Simulation summary

PET-MAD-S 1.6 (machine-learned potential) gives the (10-10) surface of WPt3 (space group P63/mmc) (9.5 Å film) an E_surf of 1.78 J/m2. HSE06 gives a Sc3Ni2Ga(110) slab (space group P4/mmm, #123) (6.7 Å film) (remark: doubtful: it includes the strain energy of another functional's geometry) an E_surf of 1.35 J/m2. GGA-PBEsol predicts that the (110) surface of Hf5CoZn4 (space group P4/mmm) (6.8 Å film) has an E_surf of 1.93 J/m2. HSE06 gives an Ag2CuZn3(010) slab (space group Cmmm, #65) (12.6 Å film) (remark: doubtful: it includes the strain energy of another functional's geometry) an E_surf of 1.06 J/m2. GGA-PBEsol predicts that an Y3PdCu2(110) slab (space group P4/mmm, #123) (4.9 Å film) has an E_surf of 1.11 J/m2. r²SCAN gives a FeBi2HfO6(010) slab (space group P21/c, #14) (6.0 Å film) an E_surf of 0.68 J/m2. MACE-MPA-0 (machine-learned potential) gives a Ni2AlP(010) slab (space group P21/c, #14) (13.6 Å film) an E_surf of 1.49 J/m2. HSE06 gives a Ca2Au6Sb(10-10) slab (space group P-3m1, #164) (5.5 Å film) (remark: doubtful: it includes the strain energy of another functional's geometry) an E_surf of 0.74 J/m2. SG4 gives an YAu8Al2(110) slab (space group C2/m, #12) (4.0 Å film) (remark: doubtful: it includes the strain energy of another functional's geometry) an E_surf of 1.15 J/m2. GGA-PBEsol gives a Nb2Co3Ge(10-10) slab (space group P63/mmc, #194) (8.4 Å film) an E_surf of 3.06 J/m2. HSE06 predicts that an Ag5F4Br(100) slab (space group I4/m, #87) (11.7 Å film) has an E_surf of 0.23 J/m2. BEEF-vdW predicts that a CaAgBi(10-10) slab (space group P63mc, #186) (4.2 Å film) (remark: doubtful: it includes the strain energy of another functional's geometry) has an E_surf of 0.61 J/m2.